DFT results

1. Ga3InLa2Zn4 in P-4m2, no. 115, neutral vacant Zn site (site 1 of 3), 30-atom host supercell: GGA-PBEsol density of states within about 0.4 eV of the Fermi level 0.360 states/eV per atom
2. AgAu7Hf8In8 in P-4m2, no. 115, widely separated impurity pair: PBE0 theoretical widest gap near the Fermi level 1.144 eV, theoretical gap between filled and empty levels 1.144 eV
3. In4Ir3Rh in I4/mmm, no. 139, neutral Rh on the In site, 32-atom host supercell: HISS density of states within about 0.4 eV of the Fermi level 0.333 states/eV per atom
4. Bi2SSb4Te8 in Cm, no. 8, 2D form, 2-layer stack: HSEsol+SOC electron affinity 4.86 eV